Calculations on a C–C defect pair (C_N–C_N) in w-aluminum nitride (charge +1, spin 1/2, about Cs symmetry, nucleus: Al with 4 N at 1.88 to 1.90 Å, 4.92 Å from the atom with the most spin, mean of 2 alike) with r2SCAN on HSE06 geometries (remark: this charge is never the stable one; the isotropic part lacks core polarization) yield an a_iso(²⁷Al) of 5.42 MHz and a ²⁷Al dipolar hyperfine coupling b (A∥ = a_iso + 2b) of 0.74 MHz.
With PBEsol on HSE06 geometries, we obtain for an Y–Cl defect pair (Y_Al–Cl_O) in alpha-alumina in R-3c (charge 0, spin 1/2, about C1 symmetry, nucleus: Al with 5 O at 1.78 to 2.03 Å and 1 Cl at 2.12 Å, 4.15 Å from the atom with the most spin) (remark: this charge is never the stable one; the isotropic part lacks core polarization) an a_iso(²⁷Al) of 163 MHz and a ²⁷Al dipolar hyperfine coupling b (A∥ = a_iso + 2b) of 2.54 MHz.